First-principles data

When ordered Hf$_{0.2}$Zr$_{0.8}$C (I4/mmm, #139) is calculated with DFT-PBEsol, the B$_0$ is 239 GPa.
When ZrRhAs (F-43m) is calculated with PET-OMat-S (machine-learned potential), the B$_0$ is 143 GPa.
When Pd$_2$TeSe$_6$ (P-31m, #162) is calculated with DFT-PBEsol (remark: doubtful: it relaxed to a cell whose proportions differ from the given one's by over 8%), the B$_0$ is 76 GPa.
When Fe5CoNi4 (P4/mmm) is calculated with MEAM (force field), the B$_0$ is 186 GPa.
We ran DFT-PBEsol on CaPb$_2$SnTe$_2$S$_2$ (P2/m, #10) and found that its B$_0$ is 50 GPa.
We ran PET-OMAD-S (machine-learned potential) on CdPtGe (Pnma, #62) (remark: doubtful: it relaxed to a cell whose proportions differ from the given one's by over 8%) and found that its B$_0$ is 119 GPa.
When Al$_2$SnSe (I-42d, #122) is calculated with DFT (r2SCAN), the B$_0$ is 52 GPa.
When ordered GeTe$_{0.5}$S$_{1.5}$ (C2, #5) is calculated with DFT-PBEsol, the B$_0$ is 19 GPa.
We ran SevenNet-l3i5 (machine-learned potential) on Ni$_7$Cu$_2$ (P-31m, #162) and found that its B$_0$ is 194 GPa.
We ran PET-MAD-S 1.6 (machine-learned potential) on W$_2$MoN$_3$ (P-6m2, #187) and found that its B$_0$ is 320 GPa.
We ran DFT (r2SCAN) on InAu$_2$SbBi$_2$ (R3m, #160) and found that its B$_0$ is 69 GPa.
When MgZr6Sn (P-6m2) is calculated with PET-OMat-S (machine-learned potential), the B$_0$ is 93 GPa.
When TaW3Mo4 (P2/m) is calculated with PET-OMat-S (machine-learned potential), the B$_0$ is 261 GPa.
We ran DFT-PBEsol on Cs5AuAs2 (R-3m) and found that its B$_0$ is 17 GPa.
When InGaAlSb$_3$ (Amm2, #38) is calculated with DFT-PBEsol, the B$_0$ is 52 GPa.
We ran SevenNet-0 (machine-learned potential) on CsKTeSe (P3m1, #156) and found that its B$_0$ is 10 GPa.